HSE06 gives Au₂NiSi [No. 139] (remark: without LO-TO splitting) a highest zone-center phonon frequency of 206 cm-1.
LDA predicts that TiBa₂GeO₆ [No. 225] (remark: without LO-TO splitting) has a highest zone-center phonon frequency of 752 cm-1.
HSE06 gives ZnPb₄S₅ [No. 166] (remark: without LO-TO splitting) a highest zone-center phonon frequency of 252 cm-1.
r2SCAN predicts that Al₃B₃P₄As₂ [No. 156] (remark: without LO-TO splitting) has a highest zone-center phonon frequency of 754 cm-1.
HISS+SOC gives GaCu₂Zr [No. 225] (remark: without LO-TO splitting) a highest zone-center phonon frequency of 225 cm-1.
PET-MAD-S 1.6 (machine-learned potential) gives Ge₂SnN₄ [No. 160] (remark: without LO-TO splitting) a highest zone-center phonon frequency of 877 cm-1.
PBEsol gives Ga₄HgP₄Se [No. 160] (remark: without LO-TO splitting) a highest zone-center phonon frequency of 369 cm-1.
SevenNet-0+D3(BJ) (machine-learned potential) gives ZrLi₂O₃ [No. 65] (remark: without LO-TO splitting) a highest zone-center phonon frequency of 632 cm-1.
r2SCAN predicts that HgZn3SeTe3 [Pmm2] (+2.25% shear strain between [100] and [010]) (remark: without LO-TO splitting) has a highest zone-center phonon frequency of 191 cm-1.
BEEF-vdW predicts that Hg₃SeTe₂ [No. 119] (-2.25% uniaxial deformation along [100]) (remark: without LO-TO splitting) has a highest zone-center phonon frequency of 135 cm-1.
PBEsol gives AgMoFr₂I₆ [No. 225] (remark: without LO-TO splitting) a highest zone-center phonon frequency of 174 cm-1.
r2SCAN gives LuScO₃ [No. 187] (remark: without LO-TO splitting) a highest zone-center phonon frequency of 707 cm-1.